LAK ΔSCF on r2SCAN geometries predicts that a Hf atom (bonded to 5 O at 1.99 to 2.21 Å and 1 N at 2.17 Å; bonded to the added O; 2.2 Å into the monoclinic HfO2(010) from the electrode's outer plane) at interstitial O (2.1 Å into the monoclinic HfO2(010) from the electrode's outer plane) in a stack of HfO2 (monoclinic, (010) orientation) between TiN(001) electrode layers (remark: atoms' shifts narrowly missed their lab check; one small model of the interface; the stack has a lower, rebuilt form; includes a wider rearrangement of the stack; atoms move off their sites; without the defect, a final state screened by an electron from the metal, up to 1 eV under the poorly screened one; a final state screened by an electron from the metal, up to 1 eV under the poorly screened one; the frozen core made Hf's shifts 21% too large in test molecules) has a Hf 4f binding energy shift with respect to the same atom without the defect of -0.64 eV.

DFT (r2SCAN) gives a Zn atom (bonded to 4 O; 3.91 Å from the defect) at an O vacancy (charge +2; the missing O was bonded to 2 Ga and 1 Zn; nearest metals Zn at 1.8 Å, Ga at 2.2 Å, Ga at 2.3 Å, Zn at 2.9 Å and Zn at 3.4 Å) in amorphous form of InGaZnO4 (remark: not checked against measurements; a learned potential made the glass; without the cell's charged background, about 0.2 eV higher per unit of positive charge; with the core hole its sign may differ) an initial-state ΔBE(Zn 1s) vs. the Zn mean in the defect-free film of -0.54 eV and a ΔEB(Zn 1s, initial state) with respect to the same site in the defect-free cell of -0.18 eV.